Simulation summary

gas-phase ion-pair formation e⁻ + PhPO3H2 → C6H6O3P⁺ (SMILES [O]P(=O)(O)c1ccccc1) + H⁻ + e⁻, parent molecule: phenylphosphonic acid / ωB97M-V//ωB97X-D3(BJ) (remark: not checked against measurements; a ground state's spin is unsure) / thermochemical reaction threshold ΔE(0 K): 13.60 eV
the gas-phase ion-pair formation e⁻ + PMe2(NEt2) → PMe(NEt2)⁺ + CH3⁻ + e⁻ / ωB97M-V//ωB97X-D3(BJ) (remark: not checked against measurements) / thermochemical reaction threshold ΔE(0 K): 8.90 eV
gas-phase dissociative ionization e⁻ + Ge(O)Me → GeO⁺ + CH3 + 2 e⁻ / PBE0-D3(BJ)//ωB97X-D3(BJ) (remark: not checked against measurements) / thermochemical reaction threshold ΔE(0 K): 11.39 eV
dissociative ionization of gas-phase CoCl2(NH3) by electron impact to give CoCl(NH3)⁺ + Cl + 2e⁻ / B2GP-PLYP-D3(BJ)//ωB97X-D3(BJ) (remark: not checked against measurements) / thermochemical reaction threshold ΔE(0 K): 10.95 eV
H⁻ formation from gaseous CHF2CN by electron-induced ion-pair dissociation, leaving CF2CN⁺, parent molecule: difluoroacetonitrile / ωB97M-V//ωB97X-D3(BJ) (remark: not checked against measurements) / thermochemical reaction threshold ΔE(0 K): 12.74 eV
gas-phase dissociative ionization e⁻ + SnMe3(Me-amd) → SnMe2(Me-amd)⁺ + CH3 + 2 e⁻, Me-amd: N,N'-dimethylacetamidinato / ωB97M-V//ωB97X-D3(BJ) (remark: not checked against measurements) / thermochemical reaction threshold ΔE(0 K): 7.68 eV
gas-phase dissociative electron attachment e⁻ + ZnMe(SH) → ZnMe⁻ + SH / PBE0-D3(BJ)//ωB97X-D3(BJ) (remark: not checked against measurements) / thermochemical reaction threshold ΔE(0 K): 2.90 eV
the gas-phase dissociative electron attachment e⁻ + SnCpMe3 → SnMe3 + Cp⁻ / ωB97M-V//ωB97X-D3(BJ) (remark: not checked against measurements) / thermochemical reaction threshold ΔE(0 K): 0.66 eV
loss of F⁻ from CuFCl on gas-phase electron attachment to leave neutral CuCl / ωB97M-V//ωB97X-D3(BJ) (remark: not checked against measurements) / thermochemical reaction threshold ΔE(0 K): -0.03 eV
the gas-phase dissociative electron attachment e⁻ + GeMe3(CH2tBu) → GeMe2(CH2tBu) + CH3⁻ / B2GP-PLYP-D3(BJ)//ωB97X-D3(BJ) (remark: not checked against measurements) / thermochemical reaction threshold ΔE(0 K): 3.38 eV
dissociative ionization of gas-phase AuF2 by electron impact to give AuF⁺ + F + 2e⁻ / r2SCAN-D4//ωB97X-D3(BJ) (remark: not checked against measurements) / thermochemical reaction threshold ΔE(0 K): 14.50 eV
gas-phase dissociative ionization e⁻ + Me2NNH2 → CH3NNH2 + CH3⁺ + 2 e⁻, parent molecule: 1,1-dimethylhydrazine / CCSD(T)//ωB97X-D3(BJ) / thermochemical reaction threshold ΔE(0 K): 12.52 eV
gas-phase dissociative electron attachment e⁻ + GaMe2(nPr) → GaMe(nPr)⁻ + CH3 / CCSD(T)//ωB97X-D3(BJ) (remark: not checked against measurements) / thermochemical reaction threshold ΔE(0 K): 2.16 eV
electron-induced loss of a singly charged hydrogen cation from gas-phase GeH2(OH)2 leaving neutral GeH(OH)2 and 2 free electrons / B2GP-PLYP-D3(BJ)//ωB97X-D3(BJ) (remark: not checked against measurements) / thermochemical reaction threshold ΔE(0 K): 17.03 eV
the gas-phase dissociative ionization e⁻ + TiCl2Br → TiClBr + Cl⁺ + 2 e⁻ / PBE0-D3(BJ)//ωB97X-D3(BJ) (remark: not checked against measurements) / thermochemical reaction threshold ΔE(0 K): 17.41 eV
gas-phase DEA reaction SiCl(OH)3 + e⁻ → Si(OH)3⁻ + Cl / r2SCAN-D4//ωB97X-D3(BJ) (remark: not checked against measurements) / thermochemical reaction threshold ΔE(0 K): 3.86 eV